Simulation summary

DFT-PBEsol run on Lu2Fe2O3Se2 [I4/mmm] (remark: doubtful) finished: N(E) within ~0.2 eV of E_F = 0.523 states/eV per atom
DFT-PBEsol run on In3Ga4P4As3 [R3m, rhombohedral] (remark: doubtful: the gap is so narrow that the bands may be crossed or inverted) finished: calculated energy gap = 0.1 eV
rVV10 run on carbon diselenide (CSe2) [C2/c, monoclinic] finished: bulk modulus = 9 GPa
DFT-r2SCAN run on W3CrB4 [Imm2], -1.5% uniaxial strain along [100] finished: distance from W to its farthest first-shell neighbor = 2.544 Å, strain averaged over the two transverse directions = 0.407 %